According to DFT (r2SCAN), TiSrTeO6 (P312, #149) has a theoretical density of 4.76 g/cm^3, an E_hull (compound itself excluded from the hull) of -39 meV per atom and a crystal binding energy relative to isolated atoms of 5.32 eV per atom. According to r2SCAN+rVV10, LaNaS2 (R-3m, #166) has a theoretical density of 3.67 g/cm^3 and a crystal binding energy relative to isolated atoms of 4.99 eV per atom. At the DFT (r2SCAN) level, AuSn2 (Fm-3m) shows a theoretical density of 9.49 g/cm^3, a crystal binding energy relative to isolated atoms of 3.34 eV per atom and an electronic DOS g(E_F) of 0.519 per eV per atom. In experiments on AuSn2 (ε, orthorhombic, Pbca), the density is 10.07 g/cm³. According to DFT (r2SCAN), Ti2NiOsP2 (Pmc21) has a theoretical density of 8.59 g/cm^3, an E_hull (compound itself excluded from the hull) of -5 meV per atom, a crystal binding energy relative to isolated atoms of 5.86 eV per atom and an electronic DOS g(E_F) of 0.18 per eV per atom. According to DFT (r2SCAN), AgMg3 (Pm-3n, #223) has a theoretical density of 3.72 g/cm^3, an E_hull (compound itself excluded from the hull) of 90 meV per atom, a crystal binding energy relative to isolated atoms of 2.04 eV per atom and an electronic DOS g(E_F) of 0.47 per eV per atom. According to DFT (PBE), Rb2PtP2 (Cmcm) has a theoretical density of 4.74 g/cm^3, an E_hull (compound itself excluded from the hull) of -105 meV per atom and a crystal binding energy relative to isolated atoms of 3.35 eV per atom. According to DFT (PBE), V2CsF6 (Fd-3m, #227) has a theoretical density of 3.89 g/cm^3, an E_hull (compound itself excluded from the hull) of -52 meV per atom, a crystal binding energy relative to isolated atoms of 4.89 eV per atom and an electronic DOS g(E_F) of 0.53 per eV per atom. According to r2SCAN+rVV10, HgTl2Se4 (Cmc2_1, #36) has a theoretical density of 7.46 g/cm^3 and a crystal binding energy relative to isolated atoms of 2.56 eV per atom. At the DFT (r2SCAN) level, PtRaO3 (P6_3mc, #186) shows a theoretical density of 9.50 g/cm^3, an E_hull (compound itself excluded from the hull) of -90 meV per atom and a crystal binding energy relative to isolated atoms of 4.80 eV per atom. At the DFT (PBE) level, Sn6Pt6Nb5 (Cm, #8) shows a theoretical density of 10.55 g/cm^3, an E_hull (compound itself excluded from the hull) of -4 meV per atom, a crystal binding energy relative to isolated atoms of 5.62 eV per atom and an electronic DOS g(E_F) of 0.55 per eV per atom. At the DFT (r2SCAN) level, HfK2S3 (Fddd, #70) shows a theoretical density of 3.97 g/cm^3, an E_hull (compound itself excluded from the hull) of 30 meV per atom and a crystal binding energy relative to isolated atoms of 4.52 eV per atom. According to r2SCAN+rVV10, double perovskite NbCrSr2O6 has a theoretical density of 5.69 g/cm^3, an E_hull (compound itself excluded from the hull) of -89 meV per atom and a crystal binding energy relative to isolated atoms of 6.30 eV per atom. At the r2SCAN+rVV10 level, VCl2·H2O (Cmcm, #63) shows a theoretical density of 2.35 g/cm^3, an E_hull (compound itself excluded from the hull) of 39 meV per atom and a crystal binding energy relative to isolated atoms of 3.91 eV per atom. At the r2SCAN+rVV10 level, SnBaS2 (R-3m, #166) shows a theoretical density of 4.65 g/cm^3 and a crystal binding energy relative to isolated atoms of 4.34 eV per atom. Measurements on SnBaS2 (monoclinic, P21/c) find a density of 4.6298 g/cm³ (X-ray density). At the DFT (r2SCAN) level, Mn5CuNa4O10 (C2/m, #12) shows a theoretical density of 4.56 g/cm^3, an E_hull (compound itself excluded from the hull) of 48 meV per atom and a crystal binding energy relative to isolated atoms of 4.55 eV per atom. At the r2SCAN+rVV10 level, delafossite CuSmO2 shows a theoretical density of 6.23 g/cm^3 and an E_hull (compound itself excluded from the hull) of 67 meV per atom.